Simulation summary

one Mn atom on a substrate-free 1T-SnS$_{2}$ single layer with an isolated S vacancy in the upper atomic plane of S was studied in RPBE on r2SCAN+rVV10 geometries (remark: the same calculation in r2SCAN+rVV10 missed its lab check; may not be converged), where its ΔE$_{TS}$ for atom permeation, referenced to the gas-phase atom equals -2.28 eV and its energy relative to an adatom on the pristine sheet at the transition state for passing through equals 0.55 eV. one Sc adatom on free-standing monolayer h-BN with a tetravacancy (one N and its three neighbours removed) whose 6 rim atoms each hold one H was studied in r2SCAN+rVV10 (remark: this method missed its lab check), where its ΔE$_{TS}$ for atom permeation, referenced to the gas-phase atom equals 0.23 eV, its formation energy of the pass-through transition state, referenced to bulk Sc equals 4.42 eV and its energy relative to an adatom on the pristine sheet at the transition state for passing through equals 0.88 eV. one Se atom on free-standing monolayer h-BN with a four-atom hole (one N and its three neighbours) whose 6 rim atoms are replaced by O was studied in rev-vdW-DF2 on r2SCAN+rVV10 geometries (remark: r2SCAN+rVV10 missed the one such barrier measured; partly strain, at r2SCAN+rVV10's lattice constant), where its energy at the permeation saddle point (free-atom limit taken as zero) equals 1.03 eV and its transition-state energy for passing through, relative to an adatom on the pristine sheet equals 1.70 eV. individual Sc atom on free-standing graphene with a pore-6 defect (six atoms of one ring removed), its 6 edge atoms each decorated with a single F was studied in r2SCAN+rVV10 (remark: this method missed its lab check), where its ΔE$_{TS}$ for atom permeation, referenced to the gas-phase atom equals -1.96 eV, its formation energy of the pass-through transition state, referenced to bulk Sc equals 2.24 eV and its energy relative to an adatom on the pristine sheet at the transition state for passing through equals -0.40 eV. Within HSE06-D3(BJ) on r2SCAN+rVV10 geometries, one Se atom on free-standing pristine monolayer 1H-WS2 (remark: r2SCAN+rVV10 missed the one such barrier measured; bonds of the sheet break open; new bonds form within the sheet; partly strain, at r2SCAN+rVV10's lattice constant) is found to have an energy at the permeation saddle point (free-atom limit taken as zero) of 5.81 eV. one zirconium atom on an unsupported 1T-PtS$_{2}$ monolayer with two sulfur vacancies, one on each side, at the closest possible distance was studied in rev-vdW-DF2 on r2SCAN+rVV10 geometries (remark: the same calculation in r2SCAN+rVV10 missed its lab check; may not be converged; the empty opening is metastable), where its ΔE$_{TS}$ for atom permeation, referenced to the gas-phase atom equals -7.25 eV and its energy relative to an adatom on the pristine sheet at the transition state for passing through equals -1.53 eV. one Na adatom on free-standing monolayer 1H-MoS$_{2}$ with two S vacancies, one per face at the closest possible separation, under 4% biaxial tensile strain was studied in HSE06+rVV10 on r2SCAN+rVV10 geometries (remark: the same calculation in r2SCAN+rVV10 missed its lab check; the highest hop lies on one face, not in the crossing), where its ΔE$_{TS}$ for atom permeation, referenced to the gas-phase atom equals -1.21 eV and its energy relative to an adatom on the pristine sheet at the transition state for passing through equals 0.97 eV. atomic chlorine (one atom) on freestanding 1L 1H-WS$_{2}$ with one vacancy in the top S sublayer was studied in r2SCAN+rVV10 (remark: r2SCAN+rVV10 missed the one such barrier measured; bonds of the sheet break open), where its energy at the permeation saddle point (free-atom limit taken as zero) equals 5.04 eV, its through-sheet TS energy relative to ½ Cl$_{2}$ equals 6.33 eV and its transition-state energy for passing through, relative to an adatom on the pristine sheet equals 5.84 eV. one Zr atom on free-standing monolayer h-BN with a 21.8° tilt boundary of pentagons and heptagons, with N-N bonds was studied in rev-vdW-DF2 on r2SCAN+rVV10 geometries (remark: the same calculation in r2SCAN+rVV10 missed its lab check; the highest hop lies on one face, not in the crossing), where its ΔE$_{TS}$ for atom permeation, referenced to the gas-phase atom equals -0.80 eV and its energy relative to an adatom on the pristine sheet at the transition state for passing through equals 0.29 eV. one Cl atom on free-standing graphene with a divacancy whose 4 rim atoms each carry one H was studied in rev-vdW-DF2 on r2SCAN+rVV10 geometries (remark: r2SCAN+rVV10 missed the one such barrier measured; partly strain, at r2SCAN+rVV10's lattice constant), where its energy at the permeation saddle point (free-atom limit taken as zero) equals 2.15 eV, its through-sheet TS energy relative to ½ Cl$_{2}$ equals 3.57 eV and its transition-state energy for passing through, relative to an adatom on the pristine sheet equals 3.22 eV. one Au atom on free-standing monolayer 1H-MoSe2 with two neighbouring empty Se columns was studied in HSE06+rVV10 on r2SCAN+rVV10 geometries (remark: the same calculation in r2SCAN+rVV10 missed its lab check), where its ΔE$_{TS}$ for atom permeation, referenced to the gas-phase atom equals -2.56 eV and its energy relative to an adatom on the pristine sheet at the transition state for passing through equals -1.68 eV. one O atom on a free-standing graphene sheet with the six carbons of one ring removed was studied in r2SCAN+rVV10 (remark: not checked against measurements; roughly relaxed, and needn't be a minimum or a saddle), where its energy at the narrowest point of the widest pore, relative to the free atom equals -0.48 eV. Within rev-vdW-DF2 on r2SCAN+rVV10 geometries, one Nb atom on free-standing monolayer 1H-MoS2 with Re in place of one Mo (remark: the same calculation in r2SCAN+rVV10 missed its lab check) is found to have a ΔE$_{TS}$ for atom permeation, referenced to the gas-phase atom of -2.34 eV and an energy relative to an adatom on the pristine sheet at the transition state for passing through of 0.62 eV. Within r2SCAN+rVV10, single V atom on unsupported 1H-phase MoSe$_{2}$ monolayer with a pore left by removing one Mo and its full shell of six Se (remark: this method missed its lab check; the top is a crossing of two electronic states; includes a lasting relaxation of the sheet; the empty opening is metastable) is found to have a ΔE$_{TS}$ for atom permeation, referenced to the gas-phase atom of -5.79 eV, a formation energy of the pass-through transition state, referenced to bulk V of -0.88 eV and an energy relative to an adatom on the pristine sheet at the transition state for passing through of -3.82 eV. Within r2SCAN+rVV10, a single fluorine atom on a perfect, unsupported hexagonal SiO$_{2}$ double layer (remark: not checked against measurements; roughly relaxed, and needn't be a minimum or a saddle) is found to have an energy at the narrowest point of the widest pore, relative to the free atom of -0.46 eV. Within RPBE on r2SCAN+rVV10 geometries, one rhenium atom on an unsupported 1T-PtS$_{2}$ monolayer with two sulfur vacancies, one on each side, at the closest possible distance (remark: the same calculation in r2SCAN+rVV10 missed its lab check; may not be converged; the empty opening is metastable) is found to have a ΔE$_{TS}$ for atom permeation, referenced to the gas-phase atom of -3.27 eV. one F atom on free-standing graphene with a single C vacancy whose 3 rim atoms are replaced by N was studied in r2SCAN+rVV10 (remark: r2SCAN+rVV10 missed the one such barrier measured), where its energy at the permeation saddle point (free-atom limit taken as zero) equals 1.42 eV, its through-sheet TS energy relative to ½ F$_{2}$ equals 2.27 eV and its transition-state energy for passing through, relative to an adatom on the pristine sheet equals 2.94 eV. single Si atom on free-standing 1H-MoS$_{2}$ (monolayer), two S vacancies, one per face, at the shortest possible distance was studied in r2SCAN+rVV10 (remark: r2SCAN+rVV10 missed the one such barrier measured; bonds of the sheet break open), where its energy at the permeation saddle point (free-atom limit taken as zero) equals -1.72 eV. Within r2SCAN+rVV10, one Si atom on a free-standing graphene sheet with the six carbons of one ring removed (remark: r2SCAN+rVV10 missed the one such barrier measured; the top is no saddle, but the path's highest minimum) is found to have an energy at the permeation saddle point (free-atom limit taken as zero) of -6.96 eV and a transition-state energy for passing through, relative to an adatom on the pristine sheet of -6.39 eV. Within rev-vdW-DF2 on r2SCAN+rVV10 geometries, lone vanadium atom on a free-standing one-layer 1T-PtS$_{2}$ membrane with one missing S atom in the top face (remark: the same calculation in r2SCAN+rVV10 missed its lab check) is found to have a ΔE$_{TS}$ for atom permeation, referenced to the gas-phase atom of -3.51 eV. Within r2SCAN+rVV10, one scandium atom on an unsupported 1T-HfS$_{2}$ monolayer with two sulfur vacancies, one on each side, at the closest possible distance (remark: this method missed its lab check) is found to have a ΔE$_{TS}$ for atom permeation, referenced to the gas-phase atom of -2.80 eV, a formation energy of the pass-through transition state, referenced to bulk Sc of 1.39 eV and an energy relative to an adatom on the pristine sheet at the transition state for passing through of 1.45 eV. Ca adatom on a free-standing 1H-WS$_{2}$ monolayer with a nearest-neighbour S divacancy in the top layer was studied in RPBE on r2SCAN+rVV10 geometries (remark: the same calculation in r2SCAN+rVV10 missed its lab check), where its ΔE$_{TS}$ for atom permeation, referenced to the gas-phase atom equals 4.61 eV and its energy relative to an adatom on the pristine sheet at the transition state for passing through equals 4.86 eV. Within r2SCAN+rVV10, one Br atom on isolated single-layer h-BN with a tetravacancy of one N and its three neighbours, functionalized with 6 H atoms, one on each rim atom (remark: r2SCAN+rVV10 missed the one such barrier measured) is found to have an energy at the permeation saddle point (free-atom limit taken as zero) of 1.12 eV, a through-sheet TS energy relative to ½ Br$_{2}$ of 2.27 eV and a transition-state energy for passing through, relative to an adatom on the pristine sheet of 1.64 eV. Within r2SCAN+rVV10, single Ca atom on free-standing monolayer 1H-MoSe$_{2}$ with a V_MoSe3 vacancy complex (one Mo and three neighbouring Se, cut from the upper face) (remark: this method missed its lab check; the saddle is unconfirmed) is found to have a ΔE$_{TS}$ for atom permeation, referenced to the gas-phase atom of -3.44 eV, a formation energy of the pass-through transition state, referenced to bulk Ca of -1.20 eV and an energy relative to an adatom on the pristine sheet at the transition state for passing through of -2.01 eV.